First-principles data

[r²SCAN molecular dynamics] reconstructed bare monoclinic HfO2(001) with 0.9 nm⁻² of O sites then each taken by 2 Cl, recoil ejection of HfCl from the surface, single trajectory, 20.65 eV kick to the whole HfCl group along the outward normal (4 Hf-O surface bonds, Hf 1.77 Å below the topmost atom), 1.06 nm² cell at 0 K, fragment taken as the kicked atoms with the ligands they carried, less any lost on the way (remark: may be off, as the trajectory didn't conserve energy well): sum of the atomic-sphere magnetic moments of the departing fragment at 117.64 fs = 0.00 Bohr magnetons, sum of the atomic-sphere magnetic moments of the departing fragment at 144.55 fs = 0.00 Bohr magnetons, sum of the atomic-sphere magnetic moments of the departing fragment at 177.55 fs = 0.00 Bohr magnetons, sum of the atomic-sphere magnetic moments of the departing fragment at 222.55 fs = 0.02 Bohr magnetons, sum of the atomic-sphere magnetic moments of the departing fragment at 273.54 fs = 0.09 Bohr magnetons